Simulation summary

ordered Ga$_{0.2}$Al$_{0.8}$N in I$\bar{4}$, #82, (100) slab, 7.0 Å film
functional: rev-vdW-DF2
remark: doubtful: it includes the strain energy of another functional's geometry
specific surface energy: 4.22 J m⁻²

Mg3Ni2PdGa3 in P-6
functional: SevenNet-0 (machine-learned potential)
remark: doubtful: it relaxed to a cell whose proportions differ from the given one's by over 8%
Hill-averaged shear modulus G$_H$: 17.90 GPa
Young's modulus (Voigt–Reuss–Hill average): 50.22 GPa
ω$_{max}$(Γ) of the simulation cell: 229.2 cm⁻¹
ν (Hill average): 0.403
longitudinal sound speed in the polycrystalline material: 4.308 km/s
S-wave velocity of the polycrystalline material: 1.736 km/s